{"compound": "gas-phase reaction AlH2(OMe) → AlH2 + OMe", "method": "r2SCAN-D4//PBE0-D3(BJ)", "remark": "not checked against measurements", "bond-breaking enthalpy at 298 K [kJ/mol]": 452.5}
{"compound": "gas-phase reaction Ti(NH2)2(NMe2)2 → Ti(NH2)2(NMe2) + NMe2", "method": "CCSD(T)//PBE0-D3(BJ)", "remark": "not checked against measurements", "bond-breaking enthalpy at 298 K [kJ/mol]": 336.4}
{"compound": "gas-phase reaction CuCl(PEt3) → CuCl + PEt3", "method": "CCSD(T)//PBE0-D3(BJ)", "bond-breaking enthalpy at 298 K [kJ/mol]": 245.8}
{"compound": "gas-phase reaction Zr(nBu)(NMe2)3 → Zr(NMe2)3 + nBu", "method": "CCSD(T)//PBE0-D3(BJ)", "remark": "not checked against measurements", "bond-breaking enthalpy at 298 K [kJ/mol]": 292.9}
{"compound": "gas-phase reaction AlMe2(OiPr) → AlMe2 + OiPr", "method": "r2SCAN-D4//PBE0-D3(BJ)", "remark": "not checked against measurements", "bond-breaking enthalpy at 298 K [kJ/mol]": 466.0}
{"compound": "gas-phase reaction Cu(acac)(PF3) → Cu(acac) + PF3", "system": "acac: acetylacetonato", "method": "PBE0-D3(BJ)", "remark": "this method missed its lab check", "bond-breaking enthalpy at 298 K [kJ/mol]": 141.9, "ΔS_rxn at 298 K and 1 bar [J/(mol K)]": 148}
{"compound": "gas-phase reaction BF3(PMe3) → BF3 + PMe3", "method": "ωB97M-V//PBE0-D3(BJ)", "remark": "this method missed its lab check", "bond-breaking enthalpy at 298 K [kJ/mol]": 63.4, "ΔG (298 K, 1 bar) [kJ/mol]": 18, "ΔG (500 K, 1 bar) [kJ/mol]": -15, "ΔG (700 K, 1 bar) [kJ/mol]": -47}
{"compound": "gas-phase reaction WF6(AsH3) → WF6 + AsH3", "method": "CCSD(T)//PBE0-D3(BJ)", "remark": "a ligand is only loosely held", "bond-breaking enthalpy at 298 K [kJ/mol]": 1.0}
{"compound": "gas-phase reaction WCl5(NH2) → WCl5 + NH2", "method": "CCSD(T)//PBE0-D3(BJ)", "remark": "not checked against measurements; spin-orbit coupling is treated only roughly", "bond-breaking enthalpy at 298 K [kJ/mol]": 226.4}
{"compound": "gas-phase reaction WCl(OiPr)5 → WCl(OiPr)4 + OiPr", "method": "ωB97M-V//PBE0-D3(BJ)", "remark": "not checked against measurements", "bond-breaking enthalpy at 298 K [kJ/mol]": 307.8, "ΔG (298 K, 1 bar) [kJ/mol]": 243, "ΔG (500 K, 1 bar) [kJ/mol]": 197, "ΔG (700 K, 1 bar) [kJ/mol]": 152}
{"compound": "the gas-phase reaction ZrCp2(NEtMe)2 → ZrCp2(NEtMe) + NEtMe", "method": "ωB97M-V//PBE0-D3(BJ)", "remark": "not checked against measurements", "bond-breaking enthalpy at 298 K [kJ/mol]": 289.3, "ΔG (298 K, 1 bar) [kJ/mol]": 222, "ΔG (500 K, 1 bar) [kJ/mol]": 177, "ΔG (700 K, 1 bar) [kJ/mol]": 133}
{"compound": "the gas-phase reaction Cd(OtBu)2 → Cd(OtBu) + OtBu", "method": "r2SCAN-D4//PBE0-D3(BJ)", "remark": "not checked against measurements", "bond-breaking enthalpy at 298 K [kJ/mol]": 271.3}
{"compound": "gas-phase reaction Zr(NMe2)4(NH3) → Zr(NMe2)4 + NH3", "method": "r2SCAN-D4//PBE0-D3(BJ)", "remark": "not checked against measurements", "bond-breaking enthalpy at 298 K [kJ/mol]": 40.0}
{"compound": "gas-phase reaction Cu(OAc)2 → Cu(OAc) + OAc", "method": "PBE0-D3(BJ)", "remark": "not checked against measurements", "bond-breaking enthalpy at 298 K [kJ/mol]": 350.8, "ΔS_rxn at 298 K and 1 bar [J/(mol K)]": 192}
{"compound": "gas-phase reaction NbCl4(NCO) → NbCl4 + NCO", "method": "ωB97M(2)//PBE0-D3(BJ)", "remark": "not checked against measurements", "bond-breaking enthalpy at 298 K [kJ/mol]": 312.0}
{"compound": "gas-phase reaction GaMe2(NC4H8) → GaMe2 + NC4H8", "system": "NC4H8: pyrrolidino", "method": "CCSD(T)//PBE0-D3(BJ)", "remark": "not checked against measurements", "bond-breaking enthalpy at 298 K [kJ/mol]": 340.6}